Computed values

Ga2Al4P5As (space group Cm) | r²SCAN | lattice parameter along the a axis: 12.90 Å | lattice parameter b: 3.890 Å | c-axis lattice parameter: 10.99 Å | crystal density: 3.176 g/cc | mean nearest-neighbour (NN) spacing: 2.371 Å | interaxial angle β in the conventional cell: 115.2 °
Hf3TaN (space group Pm-3m) | GGA-PBEsol | E_f: -0.78 eV atom⁻¹
Ge3SeTe2 (space group I4/mmm) | revTPSS | absorption edge at α = 10 μm⁻¹: 0.589 eV | R(589 nm): 75.52 % | refractive index at 589 nm: 3.532 | extinction coefficient k at 589 nm: 6.097 | refractive index at 193 nm: 1.597 | extinction coefficient k at 193 nm: 2.256
K4WO5 (space group I4), under biaxial strain of +2% in the (110) plane | PBEsol+D3(BJ)-ATM | volume per atom: 17.0 Å³/atom
CaMgC2N4 (space group R-3m) | PET-OMat-S (machine-learned potential) | Voigt–Reuss–Hill shear modulus: 20.36 GPa | Hill-averaged Young's modulus: 56.12 GPa | C11: 100.6 GPa | C12: 39.54 GPa | C13: 53.73 GPa | C33: 267.4 GPa
VNi (space group P4/mmm) | PET-OMat-S (machine-learned potential) (remark: without LO-TO splitting) | highest optical phonon frequency at Γ: 276 cm⁻¹
C4HN5 (space group P2_1/c) | HSE06+D3(BJ) | calculated bandgap energy: 5.17 eV
Cs2MgPb (space group Cmcm) | GGA-PBEsol | bulk modulus: 11 GPa